{"formula": "4H-silicon carbide", "case": "complex of N on the C site and a vacancy on the Si sublattice, polytype 4H, defect charge -1, total spin 1, occupying hexagonal carbon and quasicubic silicon lattice sites, point group close to Cs", "xc": "HSE", "combined contribution of all carbon atoms to the net spin magnetisation [electrons]": 1.90, "combined contribution of all nitrogen atoms to the net spin magnetisation [electrons]": 0.00, "combined contribution of all silicon atoms to the net spin magnetisation [electrons]": 0.10}